Computed values

Crystal  Space group  Case  Method  Result
BiCuSr<sub>2</sub>  Fm-3m  temperature: 300, bands: hse06, carriers: electrons, doping: 19  r²SCAN's bands fitted to HSE06's (with spin-orbit coupling)  band gap of the bands used, in HSE06 with spin-orbit coupling 0.22 eV
Cu3Au3Ta2Te8  R3m  temperature: 300  Boltzmann equation in PET-MAD, on a structure that the potential relaxed and DFT didn't  mean lattice thermal conductivity at 300 K by the Boltzmann equation in a learned potential 1.88 W/(m K); mean lattice thermal conductivity with one isotope of each element at 300 K by the Boltzmann equation in a learned potential 1.88 W/(m K); mean width of the phonons, as a share of their frequency, at 300 K by the Boltzmann equation in a learned potential 2.68 %; share of the lattice thermal conductivity that is tunnelling between modes at 300 K by the Boltzmann equation in a learned potential 3.41 %; share of the heat-carrying phonons' scattering that is by four-phonon collisions at 300 K by the Boltzmann equation in a learned potential 19.1 %; free path beyond which half of the heat is carried at 300 K by the Boltzmann equation in a learned potential 141.7 nm